DFT results

| Formula | Space group | Theory | Result |
|---|---|---|---|
| Mg2AgAu3 | P4/mmm | DFT (r2SCAN) | colour CIELAB (L*) 94; colour CIELAB (a*) 0.00; colour CIELAB (b*) 3; colour CIELAB (C*) 3 |
| Ca2LaSc | P4mm | DFT (r2SCAN) | formation energy 0.1 eV per atom |